First-principles data

According to LAK on r²SCAN geometries, an In atom (bonded to 5 O; to 6 O without the defect; 3.23 Å from the defect) at an O vacancy holding two H (charge 0; as two H on metals; the missing O was bonded to 2 Ga; nearest metals Ga at 1.7 Å, Ga at 1.9 Å, Ga at 2.6 Å, In at 3.4 Å and In at 3.5 Å) in amorphous In-Ga oxide (In:Ga = 1:2) (remark: such values missed their lab check, which had only other elements; a learned potential made the glass; includes a lasting rearrangement of the glass) has a ¹¹⁵In NMR quadrupolar coupling parameter C_Q of 276 MHz. At the r²SCAN with semicore states level, an In atom (bonded to 6 O at 2.03 to 2.29 Å) in amorphous In-Ga oxide (In:Ga = 1:1) (defect-free, quenched sample 8) (remark: such values missed their lab check, which had only other elements; a learned potential made the glass) shows a ¹¹⁵In NMR quadrupolar coupling parameter C_Q of -236 MHz. According to LAK on r²SCAN geometries, an In atom (bonded to 7 O; to 6 O without the defect; 3.79 Å from the defect) at an O vacancy holding one H (charge -1; as H on metal; the missing O was bonded to 2 In and 2 Ga; nearest metals Ga at 1.8 Å, In at 2.3 Å, In at 2.6 Å, Ga at 3.4 Å and Ga at 3.5 Å) in amorphous In-Ga mixed oxide with a molar In-to-Ga ratio of 3:1 (remark: such values missed their lab check, which had only other elements; a learned potential made the glass; the structure isn't a minimum in HSE06; it may ionize in a larger cell; metals trap two of the electrons, and in HSE06 such forms are almost never as stable as charge +1; includes a lasting rearrangement of the glass) has a ¹¹⁵In NMR quadrupolar coupling parameter C_Q of -300 MHz. At the r²SCAN with semicore states level, an In atom (bonded to 6 O at 2.05 to 2.40 Å) in a-In–Ga–Zn–O with cation ratio In:Ga:Zn = 3:1:1 (melt-quench model no. 6, without defects) (remark: such values missed their lab check, which had only other elements; a learned potential made the glass) shows a ¹¹⁵In NMR quadrupolar coupling parameter C_Q of -212 MHz. According to DFT-r2SCAN, an In atom (bonded to 6 O; 2.70 Å from the defect) at interstitial H (charge +1; as a hydroxyl; nearest metals Ga at 2.4 Å, Zn at 2.6 Å, Zn at 2.7 Å, In at 2.7 Å and Ga at 3.0 Å) in amorphous In-Ga-Zn oxide (In:Ga:Zn = 2:1:3) (remark: such values missed their lab check, which had only other elements; a learned potential made the glass) has a ¹¹⁵In NMR quadrupolar coupling parameter C_Q of -191 MHz and an asymmetry parameter of the nuclear quadrupole interaction of 0.45. According to LAK on r²SCAN geometries, an In atom (bonded to 5 O at 2.08 to 2.38 Å) in a-In–Ga–Zn–O with cation ratio In:Ga:Zn = 5:1:6 (melt-quench model no. 6, without defects) (remark: such values missed their lab check, which had only other elements; a learned potential made the glass) has a ¹¹⁵In NMR quadrupolar coupling parameter C_Q of 291 MHz. According to HSE06 on r²SCAN geometries, an In atom (bonded to 4 O; to 5 O without the defect; 2.23 Å from the defect) at an O vacancy with one H 4.3 Å away (charge -1; as H on metal; the missing O was bonded to 2 In and 1 Ga; the metals nearest to the vacant site are In at 1.8 Å, In at 2.0 Å, In at 2.2 Å, In at 2.3 Å and In at 3.8 Å) in amorphous In-Ga oxide (In:Ga = 2:1) (remark: such values missed their lab check, which had only other elements; a learned potential made the glass; it may ionize in a larger cell; metals trap two of the electrons, and in HSE06 such forms are almost never as stable as charge +1) has a ¹¹⁵In NMR quadrupolar coupling parameter C_Q of 250 MHz. At the r²SCAN with semicore states level, an In atom (bonded to 6 O at 2.13 to 2.42 Å) in a-In–Ga–Zn–O with cation ratio In:Ga:Zn = 1:1:2 (melt-quench model no. 7, without defects) (remark: such values missed their lab check, which had only other elements; a learned potential made the glass) shows a ¹¹⁵In NMR quadrupolar coupling parameter C_Q of 166 MHz. At the r²SCAN with semicore states level, an In atom (bonded to 6 O at 2.12 to 2.34 Å) in a-In–Ga–Zn–O with cation ratio In:Ga:Zn = 1:4:1 (melt-quench model no. 3, without defects) (remark: such values missed their lab check, which had only other elements; a learned potential made the glass) shows a ¹¹⁵In NMR quadrupolar coupling parameter C_Q of 202 MHz. At the r²SCAN with semicore states level, an In atom (bonded to 6 O at 2.06 to 2.37 Å) in a-In–Ga–Zn–O with cation ratio In:Ga:Zn = 2:3:1 (melt-quench model no. 3, without defects) (remark: such values missed their lab check, which had only other elements; a learned potential made the glass; the sign means little, as η is near 1) shows a ¹¹⁵In NMR quadrupolar coupling parameter C_Q of 213 MHz. At the DFT-r2SCAN level, an In atom (bonded to 6 O; 3.89 Å from the defect) at interstitial H (charge -1; as a hydroxyl; nearest metals In at 2.6 Å, In at 2.7 Å, In at 2.7 Å, In at 3.0 Å and In at 3.1 Å) in amorphous In-Zn mixed oxide with a molar In-to-Zn ratio of 5:1 (remark: such values missed their lab check, which had only other elements; a learned potential made the glass; it may ionize in a larger cell; metals trap two of the electrons, and in HSE06 such forms are almost never as stable as charge +1; includes a lasting rearrangement of the glass) shows a ¹¹⁵In NMR quadrupolar coupling parameter C_Q of 142 MHz and an asymmetry parameter of the nuclear quadrupole interaction of 0.52. At the DFT-r2SCAN level, an In atom (bonded to 5 O and 1 H; to 5 O without the defect; 2.17 Å from the defect) at interstitial H (charge -1; as H on metal; nearest metals In at 1.8 Å, In at 2.2 Å, Zn at 2.4 Å, Ga at 3.1 Å and Ga at 3.3 Å) in amorphous InGaZnO4 (remark: such values missed their lab check, which had only other elements; a learned potential made the glass; usually not the lowest form at this charge; includes a lasting rearrangement of the glass) shows a ¹¹⁵In NMR quadrupolar coupling parameter C_Q of 218 MHz and an asymmetry parameter of the nuclear quadrupole interaction of 0.35. At the DFT-r2SCAN level, an In atom (bonded to 4 O; to 5 O without the defect; 1.81 Å from the defect) at an O vacancy (charge 0; the missing O was bonded to 2 In and 1 Zn; nearest metals Zn at 1.6 Å, In at 1.7 Å, In at 1.8 Å, In at 3.3 Å and Zn at 3.6 Å) in amorphous In-Zn mixed oxide with a molar In-to-Zn ratio of 1:2 (remark: such values missed their lab check, which had only other elements; a learned potential made the glass) shows a ¹¹⁵In NMR quadrupolar coupling parameter C_Q of -109 MHz and an asymmetry parameter of the nuclear quadrupole interaction of 0.74. According to HSE06 on r²SCAN geometries, an In atom (with a share of the trapped electrons; neighbours O at 2.18, 2.21, 2.24 and 2.31 Å; nearest metal In at 2.81 Å; 2.14 Å from the defect) at an O vacancy holding one H (charge -1; as H on metal; the missing O was bonded to 3 In and 1 Zn; nearest metals In at 1.9 Å, In at 2.1 Å, In at 2.6 Å, Zn at 2.7 Å and In at 2.9 Å) in amorphous In-Zn mixed oxide with a molar In-to-Zn ratio of 2:1 (remark: such values missed their lab check, which had only other elements; a learned potential made the glass; it may ionize in a larger cell; metals trap two of the electrons, and in HSE06 such forms are almost never as stable as charge +1; the sign means little, as η is near 1) has a ¹¹⁵In NMR quadrupolar coupling parameter C_Q of -118 MHz and an asymmetry parameter of the nuclear quadrupole interaction of 0.87. At the HSE06 on r²SCAN geometries level, an In atom (bonded to 4 O and 1 H; to 5 O without the defect; 2.04 Å from the defect) at an O vacancy holding two H (charge 0; as two H on metals; the missing O was bonded to 3 In; nearest metals In at 2.2 Å, In at 2.3 Å, In at 2.4 Å, In at 3.2 Å and In at 3.2 Å) in amorphous In2O3 (remark: such values missed their lab check, which had only other elements; a learned potential made the glass) shows a ¹¹⁵In NMR quadrupolar coupling parameter C_Q of -279 MHz. At the LAK on r²SCAN geometries level, an In atom (bonded to 5 O at 2.10 to 2.22 Å) in amorphous In-Ga-Zn oxide (In:Ga:Zn = 4:1:1) (defect-free, quenched sample 6) (remark: such values missed their lab check, which had only other elements; a learned potential made the glass) shows a ¹¹⁵In NMR quadrupolar coupling parameter C_Q of 301 MHz.